r2SCAN run on CeBS3 (Pna21), (010) surface, ending in S over S finished: highest filled level of the slab below the vacuum = 5.26 eV, tensile surface stress averaged over directions = 0.6 N/m